[PBE+D3(BJ)] Bi₂InSbTe₆ (Cm): enthalpy of mixing ΔH_mix from the C2/m end members BiSbTe₃ and BiInTe₃ = 0.352 meV atom⁻¹
[GGA-PBE] L21 NbRu₂Al, neutral vacant Nb site (VNb), supercell size: 32 atoms: density of states within about 0.4 eV of the Fermi energy = 0.454 states/eV per atom